Calculations on In3Sr2Ba2 in R-3m with r²SCAN yield a site moments (Ba) of 0.04 μB and a site moments (Sr) of 0.03 μB.

With r²SCAN, we obtain for the 121Sb Mössbauer spectrum of Eu2TiSbO7 in Ima2 an isomer shift against InSb (Sb) of 8.06 mm/s, a quadrupole coupling (Sb) of -3.19 mm/s, a field gradient Vzz (Sb) of 7.27 ×10²¹ V/m² and a field gradient's asymmetry (Sb) of 0.20.

With r2SCAN+U, we obtain for orthorhombic LuFeO3 in Pnma an electrons per atom (filled shells, O 2p) of 5.1 and a band centre from the valence band top (filled shells, O 2p) of -2.55 eV.

With r2SCAN+rVV10, we obtain for Cd2CP2O6Cl2·5H2O in P-1 a nearest neighbours (H–O) of 0.97 Å, a nearest neighbours (P–O) of 1.52 Å, a nearest neighbours (C–Cl) of 1.79 Å and a nearest neighbours (Cd–O) of 2.20 Å.

Calculations on Rh5PdSn3 in P63/mcm with r²SCAN yield a plasma frequency of 2.91 eV, a rms Fermi velocity of 2.40 ×10⁵ m/s, a resistivity times mean free path of 16.2 ×10⁻¹⁶ Ω m², a lowest plasma frequency of 2.25 eV, a highest plasma frequency of 3.18 eV and a resistivity times mean free path along best axis of 14.6 ×10⁻¹⁶ Ω m².

With r²SCAN, we obtain for V4Ag2CaO12 in P4/nbm a shear modulus of 24.5 GPa, a Young's modulus of 65.4 GPa, a Poisson ratio of 0.33, a density of 4.07 g/cm³, a hydrostatic bulk modulus of 65.1 GPa and a universal anisotropy index of 0.02.

With r²SCAN, we obtain for Co2MgLa6 in C2/m a plasma frequency of 2.43 eV, a rms Fermi velocity of 2.86 ×10⁵ m/s, a resistivity times mean free path of 25.7 ×10⁻¹⁶ Ω m², a lowest plasma frequency of 2.07 eV, a highest plasma frequency of 2.60 eV and a resistivity times mean free path along best axis of 22.5 ×10⁻¹⁶ Ω m².

With r2SCAN+rVV10, we obtain for Ta2Te2Se in C2/m an interband ε2 (0.5 eV) of 8.2, an interband ε2 (0.75 eV) of 7.6, an interband ε2 (1 eV) of 15, an interband ε2 (1.25 eV) of 11, an interband ε2 (1.5 eV) of 9.8 and an interband ε2 (2 eV) of 9.9.

Calculations on Cd2Na2TeO6 in C2/m with r²SCAN yield an electrons per atom (filled shells, O 2p) of 5.2 and a band centre from the valence band top (filled shells, O 2p) of -2.27 eV.

With r2SCAN+U shifted to the HSE06 gap, we obtain for Cr3B7O13F in F-43c an onset of direct absorption at 10 per μm of 6.31 eV, a direct absorption at 589 nm of 0.00 per μm and an efficiency of an ideal solar cell 0.5 μm thick by direct absorption of 0.0 %.

Calculations on Sn4Co2Sc3 in C2/m with r²SCAN yield a magnetic moment of 0.0 μB per atom.

Calculations on Pt6MnY in P4/mmm with r²SCAN yield a colour CIELAB (L*) of 80, a colour CIELAB (a*) of -1, a colour CIELAB (b*) of -5 and a colour CIELAB (C*) of 5.

Calculations on Zn2Pd2MgSr in P-3m1 with r²SCAN yield a field gradient Vzz (Zn) of 4.41 ×10²¹ V/m², a field gradient's asymmetry (Zn) of 0.00, a quadrupole coupling size (Zn) of 13.0 MHz and a highest NQR line (Zn) of 3.90 MHz.

With r2SCAN + spin-orbit coupling, we obtain for rankinite (Ca3Si2O7) a valence spin splitting of 0.00 meV, a valence spin splitting coefficient α of 0.00 eV Å, a conduction spin splitting of 0.00 meV and a conduction spin splitting coefficient α of 0.00 eV Å.

Calculations on CuY3GeS7 in P6_3 with r²SCAN yield a mean Bader basin volume (Y) of 14.6 Å³, a mean Bader basin volume (Cu) of 12.9 Å³, a mean Bader basin volume (Ge) of 11.8 Å³ and a mean Bader basin volume (S) of 25.3 Å³.

Calculations on TaF5 in Pnma with r2SCAN+rVV10 yield a gap slope with pressure of -14.0 meV/GPa, a theoretical gap slope with log volume of 0.21 eV, a theoretical least direct gap slope with log volume of 0.07 eV and a hydrostatic bulk modulus of 15.1 GPa.

Calculations on ZnLa3Ge in P-1 with r²SCAN yield an electrons per atom (filled shells, La 5d) of 2.3, a band centre from the Fermi level (filled shells, La 5d) of -1.36 eV, an electrons per atom (filled shells, La 4f) of 0.1, a band centre from the Fermi level (filled shells, La 4f) of -0.98 eV, an electrons per atom (filled shells, Zn 3d) of 9.9 and a band centre from the Fermi level (filled shells, Zn 3d) of -7.16 eV.

With r²SCAN, we obtain for Ti2HfMg3N6 in C2/m a formation energy of -1.6 eV per atom.

Calculations on Sn2InMnSe4 in P2/m with r2SCAN+rVV10 yield a states at the Fermi level of 0.24 per eV per atom.

With r²SCAN, we obtain for ReKF8 in P4/nmm a quadrupole coupling size (Re) of 1092 MHz and a highest NQR line (Re) of 327 MHz.

With r²SCAN, we obtain for SnCo2Sc2 in Cmmm a mean Bader charge (Sc) of 1.50 e, a mean Bader charge (Co) of -0.99 e and a mean Bader charge (Sn) of -1.01 e.

With HSE, we obtain for ThAuTlTe3 in Cmcm a theoretical band gap of 1.5 eV.

Calculations on BiCaSr2P in P4/mmm with r2SCAN+rVV10 yield an electron density of states mass of 0.067 m_e, an effective density of conduction states at 300 K of 4.3e+17 per cm³, a distance to the next conduction band of 0.56 eV, a hole mass of 0.29 m_e, a hole density of states mass of 0.34 m_e and an effective density of valence states at 300 K of 4.9e+18 per cm³.

With r²SCAN, we obtain for OsLiCsH6 in Cm an energy above hull of 43 meV/atom, a cohesive energy of 2.96 eV/atom, a density of 4.91 g/cm³ and a formation energy with spin-orbit coupling of -0.251 eV/atom.